Computed values

r2SCAN predicts that MoPt2-type Pt2W ([100] axis strained uniaxially by -0.75%) has an a of 2.750 Å, a b-axis length of 3.973 Å, a lattice constant c of 8.300 Å, a density ρ of 21.02 g/cc, a mean distance to the closest neighbouring atom of 2.722 Å and a smallest first-neighbour distance of tungsten of 2.750 Å.
r2SCAN predicts that Ga2SSe2 (I41md) has an a of 7.006 Å, a lattice constant c of 11.27 Å, a density ρ of 3.957 g/cc and an average distance from Ga to its 4 nearest neighbors of 2.398 Å.